Simulation summary

PBEsol ΔSCF on r2SCAN+rVV10 geometries gives a Zr atom (in C5H5Zr; bonded to 5 C, and to 3 O of the surface) of the adsorbed product of the step O-H* + (O)2Zr(C5H5)(NMe2)* → (O)3Zr(C5H5)* + HNMe2 (earlier: ZrCp(NMe2)3 binds at O-H and loses NMe2 as HNMe2, then the grafted group loses NMe2 as HNMe2 to another O-H) on amorphous SiO2 surface at a coverage of 4.1 OH per nm² (adsorption density 0.69 nm⁻²) (remark: its lab check passed, but had no case like this; one small patch, and a learned potential made the glass; the surface is metastable, as it has a lower form; its calibration, in a metal, may not carry over; the product may have lower forms; less sure for a transition metal in a compound) a Zr 3d5/2 binding energy (referenced to the vacuum level of the adsorbate-free surface, calibrated to one measured line) of 187.59 eV. HSE06 ΔSCF on r2SCAN+rVV10 geometries predicts that a surface Zr atom (bonded to 6 O, and to Cl of the adsorbate; 1.1 Å below the adsorbate-free surface's top heavy atom) beside the adsorbed product of the step O-H* + AlCl3 → O-AlCl2* + HCl on hydroxylated monoclinic ZrO2(001) surface (7.5 bridging OH/nm²) (adsorption density 0.93 nm⁻²) (remark: its lab check passed, but had no case like this; its calibration, in a metal, may not carry over; the product may have lower forms; less sure for a transition metal in a compound) has a Zr 3d5/2 binding energy (referenced to the vacuum level of the adsorbate-free surface, calibrated to one measured line) of 186.66 eV.